Calculated properties

α-cristobalite SiO2(101) with a surface OCH3 density of 4.9 nm⁻², reaction OMe* + aniline → NHPh* + MeOH, 1.63 nm² cell, gas at 10 Pa | transition-state theory on r2SCAN+rVV10 (remark: this method missed its lab check on sticking probabilities) | E_a(from adsorbed state, 250 °C) in the Arrhenius rate law: 1.84 eV | log10 of the frequency factor for reaction of the adsorbed molecule in s⁻¹ at 250 °C: 10.5 | log10(k/s⁻¹) from the adsorbed state at 250 °C: -7.2 | log10(k_−1/s⁻¹) for the reverse step at 250 °C: -2.1 | log10 of the reaction probability at 250 °C: -19.1
low-density a-InGaZnO4 model with ρ = 4.75 g·cm⁻³, Ga atom (bonded to 4 O at 1.83 to 1.91 Å), defect-free, quenched sample 7 | r2SCAN meta-GGA (remark: such values missed their lab check; a learned potential made the glass) | ⁷¹Ga quadrupole coupling C_Q (eQV_zz/h): 18.0 MHz | η_Q: 0.67
monoclinic hafnium oxide [P2_1/c], point defect F_O, on the O site with 3 Hf neighbours at a mean 2.08 Å, net spin 0 μB at charge +1 and 1 μB at charge 0 | HISS (remark: this method missed its lab check) | (+/0) thermodynamic transition level above the valence band edge: 6.30 eV | donor ionization energy (+/0): 0.28 eV
EtCOOH adsorbed on bare Mo(110), coverage 0.89 per nm², intact | rev-vdW-DF2 | shortest bond length between an C atom of the adsorbate and an Mo atom of the surface: 2.22 Å